Calculated properties

* PbHg4Se5 in #44: MACE-MPA-0 (machine-learned potential) E_form -0.24 eV atom⁻¹
* Fe3Al3Te4O4 in #160: GGA-PBE E_form -0.64 eV atom⁻¹
* Ti4AlGeC2 in #187: SCAN (remark: doubtful: it includes the strain energy of another functional's geometry) E_form -0.87 eV atom⁻¹
* Ga4PAs2Sb in #25: r2SCAN+rVV10 (remark: doubtful: it includes the strain energy of another functional's geometry) E_form -0.35 eV atom⁻¹
* BaCuHfO4 in #107: AM05 E_form -2.36 eV atom⁻¹
* AlBP2 in P-4m2: PBEsol+D3(BJ) E_form -0.22 eV atom⁻¹
* Bi2P2Se3 in #166: r²SCAN (remark: doubtful: it includes the strain energy of another functional's geometry) E_form 0.19 eV atom⁻¹
* LiBiO3 in #167: LDA (remark: doubtful: it includes the strain energy of another functional's geometry) E_form -1.37 eV atom⁻¹
* TaBiSb2O10 in #6: GGA-PBE E_form -1.43 eV atom⁻¹
* ScIn3O6 in #148: SevenNet-l3i5+D3(BJ) (machine-learned potential) E_form -2.13 eV atom⁻¹
* FeLa2BiO6 in #148: GGA-PBEsol E_form -2.32 eV atom⁻¹
* GeSb2Se4 in R3m: LDA (remark: doubtful: it includes the strain energy of another functional's geometry) E_form -0.19 eV atom⁻¹